trigonal W$_{3}$MoC$_{2}$Si$_{2}$ (space group #156) was studied in PBEsol+DMFT, where its largest lasting moment of a d shell in the paramagnet equals 0.131 μB, its largest instantaneous moment of a d shell equals 1.746 μB and its mass enhancement of the quasiparticles equals 1.034.
Within GGA-PBEsol, tetragonal InGa$_{2}$Al$_{3}$P$_{6}$ (space group #115) (at p = 0.5 GPa) is found to have a volume of 21 Å³ per atom.
TiSi4C5 (space group I-4) was studied in BLYP, where its mean electron mass equals 1.15 electron masses.
cubic TiRhCuGa (space group #216) was studied in HSE06 hybrid DFT, where its elastic constant C44 equals 83.67 GPa and its Poisson's ratio (Hill average) equals 0.383.
tetragonal MgGa$_{2}$Se$_{4}$ (space group #111) was studied in r2SCAN meta-GGA (remark: without LO-TO splitting), where its top optical phonon equals 298 cm⁻¹.
tetragonal SrCaAl (space group #129) (in the unit cell of SrCaZn) was studied in r2SCAN meta-GGA, where its lowest optical phonon at the zone centre (negative if imaginary) equals 77.93 cm⁻¹.
rhombohedral BaZrO$_{3}$ (space group #148) was studied in DD-r²SCANH, where its theoretical band gap equals 7.0 eV. In experiments on BaZrO3 (cubic perovskite, Pm-3m), the band gap is 5.3 eV.
cubic Be$_{5}$Pt (space group #216) was studied in GGA-PBEsol (remark: without LO-TO splitting), where its top optical phonon equals 887 cm⁻¹.
Within HSE06 hybrid DFT, hexagonal InGaScP$_{3}$ (space group #186) is found to have a theoretical smallest direct gap of 1.687 eV and a hole mass (harmonic mean over directions) of 0.369 m_e.
Within r²SCANh, trigonal Cd$_{2}$OS (space group #156) (at p = 0.5 GPa) is found to have a theoretical band gap of 0.5 eV.
LaNi2B2C (space group I4/mmm) was studied in PBEsol+SOC, where its theoretical band gap equals 0.0 eV.
Within Stillinger-Weber (force field), rhombohedral ordered CdS$_{0.5}$Se$_{0.5}$ (space group #160) ((0001) plane strained biaxially by -1.5%) is found to have an energy relative to the unstrained cell of 4.733 meV/atom and a mean in-plane stress, positive in tension of -1.967 GPa.